First-principles data

MACE-MPA-0 (machine-learned potential) gives Bi12HfO20 [I23] (remark: without LO-TO splitting) an ω_max(Γ) of 667 cm^-1.

DFT-r2SCAN predicts that Nb2Co4AlGa [I-4m2] has a V/N of 12.7 Å^3/atom.

PBEsol+DMFT gives Hf2Rh [I4/mmm] a largest long-lived d-shell local moment in the paramagnetic state of 0.073 Bohr magnetons, a largest unscreened (instantaneous) d-shell local moment of 1.221 Bohr magnetons and a quasiparticle mass enhancement of 1.048.

rev-vdW-DF2 gives W2MoVTe8 [P3m1] (ε_biax = +1.5% in the (0001) plane, all other strains zero) a max. atomic spin moment m_s of 0.925 Bohr magnetons, an energy relative to the unstrained structure of 4.980 meV per atom and a mean biaxial stress (tension positive) of 2.077 GPa.